AgAs2PtSr2 (space group P-6m2, hexagonal), Au-on-Ag substitution (AuAg), 1 of 4 replaced; GGA-PBEsol (remark: doubtful); electronic density of states near the Fermi level (within about 0.4 eV): 0.326 states/eV per atom
NbW2 (space group I4/mmm, tetragonal), neutral W-on-Nb antisite defect (WNb), supercell of 27 atoms; vdW-DF2; electronic density of states near the Fermi level (within about 0.4 eV): 0.437 states/eV per atom